First-principles data

When TiSi (Cmcm) is calculated with rMS-RPBEl, the enthalpy of formation is -0.74 eV per atom. In the lab, TiSi (Pnma) shows a formation enthalpy of -39.2 kcal/mol (298 K).
We ran r²SCAN on ordered ZnS0.5Se0.25Te0.25 (R3m) and found that its computed bandgap energy is 0.00 eV.
We ran PBEsol on In2Al5Sb4As3 (R3m) (at 2 GPa) and found that its computed bandgap energy is 0.42 eV.
We ran r²SCAN on Hf3Rh6ZnGa2 (Immm) and found that its enthalpy of formation is -0.93 eV per atom.
When KAlSe2 (C2) is calculated with r²SCAN (remark: without LO-TO splitting), the maximum zone-center phonon frequency (no LO-TO splitting) is 450 cm⁻¹.
We ran r²SCAN+D4 on Ca3S2Te (P-3m1) and found that its volume per atom is 25.8 Å³/atom.
We ran rMS-RPBEl on TaRu5Si4 (P4/mmm) and found that its computed bandgap energy is 0.00 eV.
When MoRu4Al3 (P4/mmm) is calculated with SevenNet-0 (machine-learned potential), the Hill-averaged shear modulus GH is 62.11 GPa, the Young's modulus (Voigt–Reuss–Hill average) is 171.9 GPa, the elastic stiffness constant C11 is 333.8 GPa, the elastic stiffness constant C12 is 188.4 GPa, the elastic stiffness constant C13 is 204.0 GPa and the elastic stiffness constant C33 is 366.7 GPa.
We ran MACE-MPA-0 (machine-learned potential) on TiAgAl (P63/mmc) and found that its volume per atom is 16.6 Å³/atom.
When Hf2Ir (P4/mmm) is calculated with PBEsol, the volume per atom is 18.4 Å³/atom.
We ran HSE06 on AuSn2 (Pnnm) ((010) in-plane biaxial strain of +4.5%) and found that its computed bandgap energy is 0.00 eV. Measurements on unstrained AuSn2 (Pbca) find a band gap of 0 eV (a metal, no gap).
When SnIrF6 (R-3) is calculated with SevenNet-l3i5 (machine-learned potential), the elastic stiffness constant C44 is 13.55 GPa, the VRH Poisson's ratio is 0.232, the speed of sound (longitudinal, polycrystalline) is 2.185 km/s, the shear sound speed (polycrystalline) is 1.290 km/s and the elastic-constant Debye temperature TD is 165.2 K.